YCuSi (P-6m2), (11-20) surface, 4.1 Å film by r2SCAN -> specific surface energy 1.6 J/m²